With rev-vdW-DF2, we obtain for the band of the torsion of OH bonded to Si (one mode per cell) at the reacting site after the step Ge-O-H* + HfCl4 → Ge-O-HfCl3* + HCl (earlier: GeCl4 binds at O-H and loses Cl as HCl, then H2O replaces the grafted group's Cl with OH, releasing HCl (three times)) on α-cristobalite SiO2(101) with 4.9 single silanols per nm² (1.6 nm² cell) (remark: not checked against measurements; the product may have lower forms; less sure, as it couples to atoms that were held) an out-of-plane IR intensity per cell of 3.6 km/mol.